{"compound": "adsorbate-free Mo(110)", "system": "surface Mo atom (bonded to 10 Mo, and to C of the adsorbate; level with the adsorbate-free surface's top heavy atom; one of 2 alike) beside intact adsorbed CpH, coverage = 0.89/nm2", "method": "RPBE ΔSCF on r2SCAN+rVV10 geometries", "remark": "its lab check passed, but had no case like this", "Mo 3d5/2 core-level binding energy relative to EF (calibrated against one experimental peak) [eV]": 227.66, "Mo 3d5/2 chemical shift referenced to the substrate's own Mo 3d5/2 line [eV]": -0.24}
{"compound": "adsorbate-free Ta(110)", "system": "Mo atom (bonded to 6 C, and to 2 Ta of the surface) of intact adsorbed Mo(CO)6, coverage = 0.81/nm2", "method": "PBEsol ΔSCF on r2SCAN+rVV10 geometries", "remark": "its lab check passed, but had no case like this; its calibration, in a metal, may not carry over; less sure for a transition metal in a compound", "Mo 3d5/2 core-level binding energy relative to EF (calibrated against one experimental peak) [eV]": 228.04}
{"compound": "hydroxylated monoclinic HfO2(-111), with 2.3 terminal OH, 2.3 bridging OH and 2.3 H2O per nm²", "system": "Mo atom (bonded to 6 C) of intact adsorbed Mo(CO)6, coverage 0.76 per nm²", "method": "r2SCAN ΔSCF on r2SCAN+rVV10 geometries", "remark": "its lab check passed, but had no case like this; its calibration, in a metal, may not carry over; less sure for a transition metal in a compound", "Mo 3d5/2 core ionization energy (relative to the vacuum level of the surface with no adsorbate, calibrated using one experimental peak) [eV]": 234.39}